We ran DFT-PBEsol on ZrPt6Ag [Amm2] and found that its theoretical energy gap is 0.00 eV.